Simulation summary

DD-r²SCAN predicts that the Hf_Si–Zr_Si center in α-quartz silicon dioxide [P3221] (in its lowest form at each charge) (remark: depends on the cell's size; not checked against measurements) has a relaxation volume of the defect with charge +1, electron chemical potential at the VBM of 19.9 Å³ and a V_rel (q = +1, E_F = CBM) of 40.6 Å³.

DD-r²SCAN predicts that the Fe_Ga–Zn_Ga center in gallium(III) nitride (in its lowest form at each charge) (remark: not checked against measurements) has an Ω_rel at q = 0 of 2.0 Å³, a strain derivative of the formation energy in charge state 0 under tensile biaxial strain in the (001) plane of -12 meV/%, a dE_f/dε for uniaxial stress ∥ [100] (ε > 0 in tension, q = 0, min. over orientations) of -25 meV/% and a strain derivative of the defect formation energy for uniaxial stress along [100] (tensile strain positive), charge state 0, maximum over defect orientations of 34 meV/%.

HSEsol gives Hf on Y's site next to a vacancy of O in cubic Y2O3 [Ia-3] (in its lowest form at each charge) (remark: not checked against measurements) a relaxation volume of the defect with charge -1, electron chemical potential at the VBM of -0.3 Å³, a V_rel (q = -1, E_F = CBM) of -4.6 Å³, a lower bound over defect orientations of the formation energy change per unit tensile biaxial strain in the (001) plane, charge -1, Fermi level at VBM of -6 meV/%, a max. slope of formation energy vs. (001) biaxial tensile strain across orientational variants of the defect, q = -1, E_F = VBM of 13 meV/%, a rate of change of the formation energy with uniaxial-stress tensile strain along [110], q = -1, Fermi energy at the valence band edge, lowest value over orientations of -30 meV/% and a maximum strain derivative of the defect formation energy over orientations, uniaxial tension along [110], charge state -1, Fermi level at the VBM of 40 meV/%.